1. (100)-oriented aluminium niobate surface (space group P21, No. 4), 14.6 Å thick: HSE06 electron affinity 4.59 eV
2. (11-20)-oriented NaLaOSe surface (space group R3m, No. 160), 16.0 Å thick: PBE0@PBE electron affinity 1.67 eV
3. Sb2S3, sheet: PBE+D3 electron affinity 5.04 eV
4. stannous oxide (space group Pmn21, No. 31), atomically thin sheet, 2 layers thick: PBE0@PBE electron affinity 2.64 eV; vs experimental value: SnO (P4/nmm): electron affinity 3.8 eV (printed film about 4 nm thick, UPS)
5. In3NP2 (space group P3m1), (11-20) surface, 5.9 Å film: r2SCAN electron affinity 4.43 eV
6. Mo2SSe2Te (space group P21/m, No. 11), atomically thin sheet, 1-layer-thick film: HSE06@PBE (remark: doubtful) electron affinity 3.35 eV
7. (100)-oriented Mg3SSeTe surface (space group Imm2, No. 44), 4.3 Å thick: HSE06 (remark: doubtful: the cells may differ in a second way, such as a distortion that only some of them made, so their differences needn't come from the stated change) electron affinity 2.73 eV
8. (11-20)-oriented HgZnTe2 surface (space group P3m1, No. 156), 4.5 Å thick: PBE electron affinity 3.46 eV